Calculated properties

According to RPBE//rev-vdW-DF2, the reaction Ru(C2H5)Cp(CO)2* → Ru(C2H5)Cp(CO)* + CO* on Ru(0001) precovered with 1.3 (Cp) per nm² (A = 1.59 nm²) has an activation barrier from the adsorbed reactant of 0.12 eV, an energy of the transition state relative to the gas-phase reactant of -0.08 eV and an energy of the transition state less that on the clean surface, both relative to the gas of 0.21 eV.

At the r2SCAN+rVV10//rev-vdW-DF2 level, the surface reaction CF3CO_ads → CF3_ads + CO_ads on Rh(111) with an O precoverage of 6.0 × 10¹⁴ atoms/cm² (A = 1.01 nm²) (remark: the same calculation in rev-vdW-DF2 missed its lab check on clean surfaces' barriers; the layer rearranges into a higher form than its reference, and a lower one may exist; the slab's lower magnetic state isn't used) shows an activation barrier from the adsorbed reactant of 1.76 eV, a reverse activation barrier from the separately adsorbed products of 2.74 eV and an energy of the transition state less that on the clean surface, both relative to the gas of 0.70 eV.

According to rev-vdW-DF2, the TiF* → Ti* + F* step on silicon-terminated C54-TiSi2(111) (remark: this method missed its lab check) has an activation barrier from the adsorbed reactant of 1.03 eV.

According to optB88-vdW//rev-vdW-DF2, SiBr2(CH3)2(ads) → SiBr(CH3)2(ads) + Br(ads) on the W(110) surface (remark: the same calculation in rev-vdW-DF2 missed its lab check; the barrier may be too low, as DFT didn't follow the whole path) has an activation barrier from the adsorbed reactant of 0.32 eV and an energy of the transition state relative to the gas-phase reactant of -0.63 eV.

At the r2SCAN+rVV10//rev-vdW-DF2 level, the reaction Ti(CH2)* → Ti* + CH2* on Al-terminated Al3Ti(110) (remark: the same calculation in rev-vdW-DF2 missed its lab check; the program warned about an electronic state) shows an activation barrier from the adsorbed reactant of 0.72 eV.

According to r2SCAN+rVV10//rev-vdW-DF2, the reaction cyclo[C(CH2CH3)(SiH3)CHCHCHCH]* → cyclo[C(CH2CH3)(SiH2)CHCHCHCH]* + H* on Ni/Si-terminated NiSi(010) (axes b < a < c) (remark: the same calculation in rev-vdW-DF2 missed its lab check) has an activation barrier from the adsorbed reactant of 0.10 eV and an energy of the transition state relative to the gas-phase reactant of -3.13 eV.

At the rev-vdW-DF2 level, the reaction SiF3N(CH3)2* → N(CH3)2* + SiF3* on Si-terminated tetragonal WSi2(112) (remark: this method missed its lab check) shows an activation barrier from the adsorbed reactant of 0.62 eV and an energy of the transition state relative to the gas-phase reactant of -0.22 eV.

According to rev-vdW-DF2, the reaction cyclo[C(CCH2)CCHCHCH]* → cyclo[CCCHCHCH]* + CH2C* on Si-terminated NiSi2(111) (remark: this method missed its lab check) has an activation barrier from the adsorbed reactant of 1.61 eV.

According to optB88-vdW//rev-vdW-DF2, the reaction Co(CH2CHCH2)* → Co* + CH2CHCH2* on Co/Si-terminated CoSi(100) precovered with 15.4 Si per nm² (A = 1.17 nm²) (remark: the same calculation in rev-vdW-DF2 missed its lab check on clean surfaces' barriers; the surface itself rearranges; the layer rearranges into a higher form than its reference, and a lower one may exist) has an activation barrier from the adsorbed reactant of 0.95 eV, a reverse activation barrier from the separately adsorbed products of 2.20 eV and an energy of the transition state less that on the clean surface, both relative to the gas of -1.04 eV.

At the r2SCAN+rVV10//rev-vdW-DF2 level, the reaction N2* → 2 N* on Si-terminated TiSi(210) (axes b < c < a) (remark: the same calculation in rev-vdW-DF2 missed its lab check) shows an activation barrier from the adsorbed reactant of 0.91 eV and an energy of the transition state relative to the gas-phase reactant of 0.23 eV.

At the rev-vdW-DF2 level, dissociation of adsorbed CH3CNCH2 into adsorbed CH3CNCH and an adsorbed H atom on Ni-terminated δ-Ni2Si(100) (axes b < a < c) (remark: this method missed its lab check) shows an activation barrier from the adsorbed reactant of 0.84 eV.

At the r2SCAN+rVV10//rev-vdW-DF2 level, the formation of Mo(NH2)* and HBr* from Mo(HBr)(NH2)* on the Mo/N-terminated (001) facet of β-phase Mo2N (remark: the same calculation in rev-vdW-DF2 missed its lab check) shows an activation barrier from the adsorbed reactant of 0.37 eV.

At the optB88-vdW//rev-vdW-DF2 level, the reaction NiO* → Ni* + O* on Ni(111) (remark: the same calculation in rev-vdW-DF2 missed its lab check; the saddle has no imaginary mode on a rigid slab) shows an activation barrier from the adsorbed reactant of 0.09 eV.

According to RPBE//rev-vdW-DF2, the reaction Ta(NH2)I* → Ta(HI)(NH)* on N-terminated ε-TaN(10-11) has an activation barrier from the adsorbed reactant of 2.51 eV.

According to optB88-vdW//rev-vdW-DF2, the reaction Ta(C2H4)(CH3)3Cl* → Ta(CH3)3Cl* + C2H4* on Al-terminated Al3Ta(110) (remark: the same calculation in rev-vdW-DF2 missed its lab check; a lower path, on which other bonds change too, may exist) has an activation barrier from the adsorbed reactant of 1.39 eV.

At the optB88-vdW//rev-vdW-DF2 level, the surface reaction CCCCC(ads) → CCCC(ads) + C(ads) on Si-terminated PtSi(011) (lattice constants b < a < c) (remark: the same calculation in rev-vdW-DF2 missed its lab check; a much lower path may exist) shows an activation barrier from the adsorbed reactant of 2.28 eV.

At the r2SCAN+rVV10//rev-vdW-DF2 level, cleavage of hydrogen from surface-bound CHCC, with CCC and H both staying adsorbed, on NbSi2(10-12) terminated by silicon (remark: the same calculation in rev-vdW-DF2 missed its lab check; the surface itself rearranges) shows an activation barrier from the adsorbed reactant of 1.25 eV.

At the r2SCAN+rVV10//rev-vdW-DF2 level, the reaction SiHCl3* → SiHCl2* + Cl* on Si-terminated HfSi(210) (axes b < c < a) (remark: the same calculation in rev-vdW-DF2 missed its lab check; the barrier may be too low, as DFT didn't follow the whole path; it probably has a faster way to split) shows an activation barrier from the adsorbed reactant of 0.16 eV and an energy of the transition state relative to the gas-phase reactant of -1.56 eV.

At the rev-vdW-DF2 level, the elementary step *SiH → *H + *Si on Mo(111) (remark: this method missed its lab check) shows an activation barrier from the adsorbed reactant of 0.15 eV.

According to RPBE//rev-vdW-DF2, the reaction TiCp(NH)Cl2* → TiCpNCl2* + H* on N/Ti-terminated TiN(100) has an activation barrier from the adsorbed reactant of 1.08 eV.

According to r2SCAN+rVV10//rev-vdW-DF2, the reaction Ir(Me-amd)(CO)2* → Ir(CH3NC(CH3)NCH2)(CO)2* + H* on Ir(111) (Me-amd: N,N'-dimethylacetamidinate) (remark: the same calculation in rev-vdW-DF2 missed its lab check; the barrier may be too low, as DFT didn't follow the whole path) has an activation barrier from the adsorbed reactant of 0.40 eV and an energy of the transition state relative to the gas-phase reactant of -3.56 eV.

At the r2SCAN+rVV10//rev-vdW-DF2 level, the CH2NH2* → CH2NH* + H* step on the Al-terminated γ-TiAl(110) slab (remark: the same calculation in rev-vdW-DF2 missed its lab check; the slab's lower magnetic state isn't used) shows an activation barrier from the adsorbed reactant of 1.14 eV.

At the RPBE//rev-vdW-DF2 level, the reaction C2H5* → C2H4* + H* on Si/Ti-terminated Ti5Si3(0001) (remark: its magnetic state may differ from rev-vdW-DF2's; the program warned about an electronic state; the barrier may be too low, as DFT didn't follow the whole path) shows an activation barrier from the adsorbed reactant of 0.90 eV.

According to r2SCAN+rVV10//rev-vdW-DF2, the reaction cyclo[CH2CH2CH2CHCH2CH2CHCH]* → cod* + H* on Al-terminated θ-CuAl2(001) (cod: 1,5-cyclooctadiene) (remark: the same calculation in rev-vdW-DF2 missed its lab check; the surface itself rearranges) has an activation barrier from the adsorbed reactant of 1.21 eV.